DFT results

2H-molybdenum ditelluride, Ag-for-Mo substitution (Ag_Mo); r²SCAN+rVV10; r_min(Ag–Te), charge state q = +1: 2.76 Å; Ag displacement from the ideal lattice site, charge state +1: 0.01 Å; r_min(Ag–Te), charge state q = 0: 2.68 Å; Ag displacement from the ideal lattice site, charge state 0: 0.55 Å; r_min(Ag–Te), charge state q = -1: 2.67 Å; Ag displacement from the ideal lattice site, charge state -1: 0.55 Å
rhombohedral antimony telluride (space group R-3m, rhombohedral), Ag-for-Sb substitution (Ag_Sb); r²SCAN+rVV10; r_min(Ag–Te), charge state q = -2: 2.83 Å; Ag displacement from the ideal lattice site, charge state -2: 0.31 Å